compound  symmetry  case  functional  result
gallium aluminum nitride (GaAl7N8)  Cm  Sr_Al, ordered-alloy cell, site 2a, N coordination number 4, mean interatomic distance to these N atoms 1.90 Å  DFT-r2SCAN  Bader charge on Sr for defect charge state q = -1 1.39 e
Al2SbAs  P-4m2  Sr_Al, chemically ordered alloy  r2SCAN+rVV10  Bader charge on Sr for defect charge state q = +1 1.42 e; Bader charge on Sr for defect charge state q = 0 1.41 e; Bader charge on Sr for defect charge state q = -1 1.39 e
indium aluminum phosphide (InAl3P4)  P-43m  Sr_In, chemically ordered alloy  DFT-r2SCAN  Bader charge on Sr for defect charge state q = +2 1.48 e; Bader charge on Sr for defect charge state q = -1 1.41 e
paraguanajuatite (dibismuth triselenide)  -  Sr_Bi  r2SCAN+rVV10  Bader charge on Sr for defect charge state q = -1 1.48 e